Computed values

Task: estimate the r²SCAN+D4 result for a (11-20) slab of ScBiTe3 [R3m].
Answer: surface energy per unit area 0.62 J/m2

Q: What does r2SCAN meta-GGA give for a (012) slab of NiMn2 [Pnma]?
A: The surface energy per unit area is 1.96 J/m2.

Task: estimate the r2SCAN meta-GGA result for a (010) slab of SnAg2BaS4 [I222].
Answer: surface energy per unit area 0.29 J/m2

Q: What does r2SCAN meta-GGA give for a (11-20) slab of FeCa4O6 [R-3c]?
A: The surface energy per unit area is 0.80 J/m2.

Task: estimate the r2SCAN meta-GGA result for the (201) surface of ZrNiGe [Pnma] (no spin).
Answer: surface energy per unit area 2.12 J/m2

Task: estimate the r2SCAN meta-GGA result for a (011) slab of Sn3TiO8 [Immm].
Answer: surface energy per unit area 1.31 J/m2

Measurements on Mg (P63/mmc) find a mean surface energy of 0.79 J/m².
Q: What does r2SCAN meta-GGA give for the (100) surface of Mg [Fm-3m]?
A: The surface energy per unit area is 0.79 J/m2.

Task: estimate the r2SCAN meta-GGA result for a (001) slab of VScGe [I4/mmm].
Answer: surface energy per unit area 0.97 J/m2

Q: What does r2SCAN meta-GGA give for a (105) slab of Ga4HgRh5 [P4/mmm]?
A: The surface energy per unit area is 1.48 J/m2.

Task: estimate the r2SCAN meta-GGA result for a (111) slab of trirutile Ta2CoO6.
Answer: surface energy per unit area 1.27 J/m2

Q: What does r2SCAN meta-GGA give for the (010) surface of ScVO4 [Cmcm]?
A: The surface energy per unit area is 0.79 J/m2.

Q: What does r2SCAN meta-GGA give for a (120) slab of Ga7Cu8AsO16 [C2/m]?
A: The surface energy per unit area is 0.58 J/m2.

Task: estimate the r²SCAN+U result for the (110) surface of Cu2NiTeO6 [Ibca].
Answer: surface energy per unit area 1.10 J/m2

Task: estimate the r2SCAN meta-GGA result for a (211) slab of sodalite-type Al6Ca4O13.
Answer: surface energy per unit area 1.45 J/m2

Q: What does r2SCAN meta-GGA give for the (101) surface of PbMg40Zn7N32 [Imm2] (remark: may be polar)?
A: The surface energy per unit area is 1.36 J/m2.

Task: estimate the r2SCAN meta-GGA result for the (101) surface of HfTi5N5 [C2/m].
Answer: surface energy per unit area 1.71 J/m2

Task: estimate the r2SCAN meta-GGA result for a (131) slab of ScSi3 [Cmcm].
Answer: surface energy per unit area 1.18 J/m2

Q: What does r2SCAN meta-GGA give for the (111) surface of Ca2Au3As [Cmce]?
A: The surface energy per unit area is 0.61 J/m2.

Q: What does r2SCAN meta-GGA give for a (011) slab of Rh4GeAs3 [Pm]?
A: The surface energy per unit area is 1.05 J/m2.

Q: What does r2SCAN meta-GGA give for a (102) slab of Zr4SiAs [Pmc2_1]?
A: The surface energy per unit area is 1.65 J/m2.

Task: estimate the r²SCAN+rVV10 result for a (130) slab of In3Hg8K3 [Immm].
Answer: surface energy per unit area 0.51 J/m2

Q: What does r2SCAN meta-GGA give for a (110) slab of AgTa8 [I4/mmm]?
A: The surface energy per unit area is 2.31 J/m2.

Task: estimate the r2SCAN meta-GGA result for the (110) surface of V6ReGa [Pm-3].
Answer: surface energy per unit area 3.04 J/m2

Task: estimate the r²SCAN+rVV10 result for a (40-1) slab of SbTeSe [C2/m].
Answer: surface energy per unit area 0.31 J/m2

Q: What does r2SCAN meta-GGA give for a (111) slab of MnMoV4 [P4/mmm]?
A: The surface energy per unit area is 2.71 J/m2.

Q: What does r2SCAN meta-GGA give for a (101) slab of hemimorphite (Zn4Si2O7(OH)2·H2O)?
A: The surface energy per unit area is 0.67 J/m2.

Task: estimate the r2SCAN meta-GGA result for the (001) surface of Ti2Zn3 [P4/m].
Answer: surface energy per unit area 1.80 J/m2

Q: What does r²SCAN+rVV10 give for a (001) slab of Hg2SiS4 [I-4]?
A: The surface energy per unit area is 0.42 J/m2.

Task: estimate the r2SCAN meta-GGA result for the (111) surface of In28Ga3AsO48 [P-1].
Answer: surface energy per unit area 0.98 J/m2

Task: estimate the r2SCAN meta-GGA result for a (001) slab of HgK2O2 [I4/mmm].
Answer: surface energy per unit area 0.28 J/m2

Task: estimate the GGA-PBEsol result for a (10-11) slab of Ti2Hf3Ge3 [P6_3/mcm].
Answer: surface energy per unit area 2.28 J/m2

Task: estimate the r2SCAN meta-GGA result for a (01-12) slab of β-SrCN2 [R-3m].
Answer: surface energy per unit area 0.42 J/m2